H₃O⁺-assisted cleavage of the Si–N bond of Si(NHSiH₃)₂F-NHSiH₃ (a Si3N4 model cluster) by HF in water, explicit solvation by 3 extra waters, 1 molar etchant in preassociated form, associative channel
functional: PBE0-D3(BJ)/SMD//B3LYP-D4
remark: this method missed its lab check
Gibbs energy of the second intermediate relative to the separated reactants (adduct, 25 °C): -14.4 kJ/mol

Si(OH)₃-OH + HF + H₃PO₄ in water, Si-O bond cleavage, explicit solvation by 3 extra waters, 1 molar etchant in preassociated form, associative channel
functional: r²SCAN-D4/SMD//B3LYP-D4
remark: this method missed its lab check
Gibbs energy of the second intermediate relative to the separated reactants (adduct, 25 °C): 10.4 kJ/mol
Gibbs energy of the third intermediate relative to the separated reactants (adduct, 25 °C): 14.8 kJ/mol